- hexagonal TaSi2 (10-10) with a cubic HfC (100) overlayer: r²SCAN+rVV10 work of separation (WoS) 2.78 J/m², shortest nearest-neighbor distance across the interface 1.95 angstrom, ΔΦ (HfC relative to TaSi2) 0.260 eV
- tetragonal CdZnTe2 (112) [zincblende (110)]/trigonal PtS2 (0001) heterostructure: r²SCAN+rVV10 with HSE06 band edges valence band offset (CdZnTe2 relative to PtS2) 0.396 eV, conduction band offset (CdZnTe2 relative to PtS2) 0.725 eV
- HfZrN2 (P4/mmm), (110) surface: GGA-PBEsol workfunction 2.33 eV
- cubic NiO (100)/tetragonal BaZrN2 (001) heterostructure: r²SCAN+rVV10 with HSE06 band edges valence band offset (NiO relative to BaZrN2) -0.888 eV, conduction band offset (NiO relative to BaZrN2) 1.76 eV
- β-Al0.75In0.25GaO3/β-Ga2O3 interface on β-Al0.25In0.25Ga1.5O3(001): a dielectric-dependent hybrid with spin–orbit coupling conduction band offset (β-Ga2O3 relative to β-Al0.75In0.25GaO3) -0.439 eV, calculated Eg(β-Al0.75In0.25GaO3) 5.37 eV, calculated Eg(β-Ga2O3) 4.90 eV
- TiO2 (101) [I41/amd] with a tetragonal KAgO (110) overlayer: r²SCAN+rVV10 work of separation (WoS) 1.02 J/m², shortest nearest-neighbor distance across the interface 2.05 angstrom, interface dipole (ID) -4.16 eV
- P-4m2 AlGaAs2(100) [zincblende (110)] on Pm-3m TlCl(100): r²SCAN+rVV10 with HSE06 band edges valence band offset (AlGaAs2 relative to TlCl) 0.319 eV, conduction band offset (AlGaAs2 relative to TlCl) -0.196 eV
- Sc4Tl2O (scandium thallium oxide) (#139): r²SCAN formation energy per atom -1.20 eV atom⁻¹
- tetragonal CuInSe2 (110) with a cubic NdPdBi (110) overlayer: r²SCAN+rVV10 work of separation (WoS) 1.10 J/m², shortest nearest-neighbor distance across the interface 2.58 angstrom, interface dipole (ID) -0.933 eV
- cubic AlP (111)A with a cubic Li2S (111) overlayer, coincidence cell 2: r²SCAN+rVV10 work of separation (WoS) 1.12 J/m², shortest nearest-neighbor distance across the interface 2.40 angstrom, interface dipole (ID) -1.96 eV
- Pb(111) on AlF3(01−12) (rhombohedral trifluoride structure): r²SCAN+rVV10 equilibrium interfacial distance d0 2.82 angstrom
- tetragonal Ca4P2O (101) with a trigonal CaCd2As2 (10-11) overlayer: r²SCAN+rVV10 work of separation (WoS) 1.44 J/m², shortest nearest-neighbor distance across the interface 2.33 angstrom, interface dipole (ID) 1.97 eV
- VPd2 intermetallic (#71), (013) facet: r²SCAN workfunction 4.57 eV
- hexagonal Pm (0001) with a hexagonal Cr2AlC (0001) overlayer: r²SCAN+rVV10 work of separation (WoS) 3.29 J/m², shortest nearest-neighbor distance across the interface 2.67 angstrom, ΔΦ (Cr2AlC relative to Pm) 1.39 eV
- cubic GaAs (110)/cubic MgAl2O4 (110) heterostructure: r²SCAN+rVV10 with HSE06 band edges valence band offset (GaAs relative to MgAl2O4) 4.06 eV, conduction band offset (GaAs relative to MgAl2O4) -1.90 eV
- monoclinic La2SiO5 (010) with a tetragonal Ti2N (110) overlayer, coincidence cell 2: r²SCAN+rVV10 (remark: this method failed a lab check: work of separation) work of separation (WoS) 1.49 J/m²
- tetragonal MgGeAs2 (001) with an orthorhombic PdSi (101) overlayer: r²SCAN+rVV10 (remark: this method failed a lab check: work of separation) work of separation (WoS) 1.59 J/m²
- CuTiGeAs(111) (#129): r²SCAN workfunction 4.51 eV
- hexagonal Ru (0001) with a cubic ZrIr3 (111) overlayer: r²SCAN+rVV10 work of separation (WoS) 5.92 J/m², shortest nearest-neighbor distance across the interface 2.63 angstrom, ΔΦ (ZrIr3 relative to Ru) -0.298 eV
- monoclinic ScNbO4 (110) with a cubic Pd (111) overlayer: r²SCAN+rVV10 (remark: this method failed a lab check: work of separation) work of separation (WoS) 1.16 J/m²
- trigonal SrMg2N2 (10-11) with a hexagonal AlN (11-20) overlayer, coincidence cell 3: r²SCAN+rVV10 work of separation (WoS) 1.67 J/m², shortest nearest-neighbor distance across the interface 1.84 angstrom, interface dipole (ID) 1.93 eV
- hexagonal NbAu2 (10-10) with a cubic ZrW2 (111) overlayer: r²SCAN+rVV10 work of separation (WoS) 5.75 J/m², shortest nearest-neighbor distance across the interface 2.37 angstrom, ΔΦ (ZrW2 relative to NbAu2) 0.924 eV
- Sr0.5Pb0.5Ti0.5Ge0.5O3/YGa0.5Sc0.5O3 interface on SrTiO3(001): a dielectric-dependent hybrid with spin–orbit coupling (remark: this method failed a lab check: barrier for electrons) conduction band offset (YGa0.5Sc0.5O3 relative to Sr0.5Pb0.5Ti0.5Ge0.5O3) 2.35 eV
- Cmcm YGe3(010) on F-43m CdS(110): r²SCAN+rVV10 (remark: this method failed a lab check: work of separation) work of separation (WoS) 1.46 J/m²